{"compound": "LiSrSb", "space_group": "P63/mmc, no. 194", "method": "AM05", "m_e* [m_e]": 0.36}